{"formula": "RbLi2BrCl2", "sg": "Immm", "xc": "hybrid DFT (HSE06)", "conduction-band effective mass [mₑ]": 0.40}
{"formula": "Ca2NiGa3Al4", "sg": "P-4m2", "xc": "PET-OMat-S (machine-learned potential)", "formation energy from the elements [eV atom⁻¹]": -0.34}
{"formula": "GaAl2Sb3", "sg": "P3m1", "xc": "DFT (PBEsol)", "volume [Å³/atom]": 28.9}
{"formula": "LuTiNO2", "sg": "Imma", "xc": "B1WC", "energy at which optical absorption first reaches 10 per micrometre [eV]": 2.563, "reflectivity at 589 nm [%]": 25.88, "refractive index at 589 nm": 3.058, "k at 589 nm": 0.191, "refractive index at 193 nm": 2.630, "k at 193 nm": 1.157}
{"formula": "MnCr₃", "sg": "Cmcm, #63", "xc": "DFT (PBEsol)", "formation energy from the elements [eV atom⁻¹]": 0.01}
{"formula": "Mn₃CrS₆", "sg": "R3̄, #148", "xc": "MACE-MPA-0 (machine-learned potential)", "c44 [GPa]": 38.15, "Voigt-Reuss-Hill Poisson ratio ν_VRH": 0.057, "longitudinal wave velocity of the polycrystalline aggregate [km/s]": 4.268, "isotropic aggregate VS [km/s]": 2.925, "Debye temperature from elastic constants [K]": 368.5}
{"formula": "SnIn₂F₆", "sg": "C2/m, #12", "xc": "DFT (r2SCAN)", "hole conductivity effective mass (directional harmonic mean) [mₑ]": 1.013, "median optical transition energy E_med [eV]": 5.170}
{"formula": "YCsRb₂F₆", "sg": "Fm3̄m, #225", "xc": "hybrid DFT (HSE06)", "theoretical energy band gap [eV]": 7.25}
{"formula": "CoNi4Fe3", "sg": "Cmm2", "xc": "DFT (PBEsol)", "DOS near EF (about ±0.2 eV) [states/eV per atom]": 0.844, "spin polarization ratio near the Fermi energy [%]": -57.24, "largest local spin magnetic moment μ_spin [Bohr magnetons]": 2.581}
{"formula": "C₅H₆N₂S₄", "sg": "P1̄, #2", "case": "under 6 GPa", "xc": "r2SCAN+D3(BJ)-ATM", "theoretical smallest valence-to-conduction band gap at the same k-point [eV]": 0.654}
{"formula": "GaCeO₃", "sg": "R3̄c, #167", "xc": "SevenNet-l3i5 (machine-learned potential)", "formation energy from the elements [eV atom⁻¹]": -2.56}
{"formula": "PtCo₅MoTa", "sg": "C2, #5", "xc": "DFT (PBEsol)", "theoretical energy band gap [eV]": 0.00}
{"formula": "Ca2PtRhSi2", "sg": "P21/m", "xc": "DFT (r2SCAN)", "volume [Å³/atom]": 19.8}
{"formula": "FeSr₂AsO₆", "sg": "I4/m, #87", "case": "FM ordering", "xc": "DFT (PBEsol)", "energy at which optical absorption first reaches 10 per micrometre [eV]": 1.680, "reflectivity at 589 nm [%]": 24.57, "refractive index at 589 nm": 2.599, "k at 589 nm": 0.911, "refractive index at 193 nm": 2.195}
{"formula": "AlAgRu₃Mo₃", "sg": "Pmm2, #25", "xc": "SOGGA", "formation energy from the elements [eV atom⁻¹]": 0.18}
{"formula": "GaMnHf₄", "sg": "P4/mcc, #124", "xc": "SevenNet-0 (machine-learned potential)", "remark": "without LO-TO splitting", "highest phonon wavenumber at q = 0 (without LO–TO splitting) [cm-1]": 238}
{"formula": "Pd₅IrSi₃", "sg": "I4̄m2, #119", "xc": "PET-OMat-S (machine-learned potential)", "Hill shear modulus [GPa]": 55.89, "E_Hill [GPa]": 150.7, "c11 [GPa]": 239.7, "c12 [GPa]": 143.4, "c13 [GPa]": 114.8, "c33 [GPa]": 263.9}
{"formula": "In₄PAsSb₂", "sg": "Amm2, #38", "case": "under 1 GPa", "xc": "hybrid DFT (HSE06)", "volume [Å³/atom]": 30.3}
{"formula": "V", "sg": "Im-3m", "case": "+2% biaxial strain in the (111) plane, other dimensions held", "xc": "hybrid DFT (HSE06)", "DOS near EF (about ±0.2 eV) [states/eV per atom]": 1.345, "Fermi-surface average of vF [10⁵ m/s]": 5.093, "E_strained − E_unstrained [meV per atom]": 12.64, "mean in-plane stress (negative in compression) [GPa]": 7.481}
{"formula": "Ti2SiSbTe2", "sg": "P-4m2", "xc": "r2SCAN+D3(BJ)", "ρ [g cm⁻³]": 6.854, "mean nearest-neighbour distance [angstrom]": 2.812, "cell length a [angstrom]": 3.851, "unit-cell parameter c [angstrom]": 8.180, "average distance from the Sb site to its 8 nearest neighbors [angstrom]": 2.762}
{"formula": "Pd2PtSn4", "sg": "C2/m", "xc": "DFT (r2SCAN)", "formation energy from the elements [eV atom⁻¹]": -0.43}
{"formula": "LuCu7O12", "sg": "Im-3", "xc": "DFT (PBEsol)", "DOS near EF (about ±0.4 eV) [states/eV per atom]": 0.444}
{"formula": "Bi₃AgPt₄Sr₂", "sg": "P4̄m2, #115", "xc": "DFT (r2SCAN)", "volume [Å³/atom]": 24.6}
{"formula": "ZnGaAlS4", "sg": "I-4", "xc": "HSE06@PBE", "theoretical smallest valence-to-conduction band gap at the same k-point [eV]": 4.004}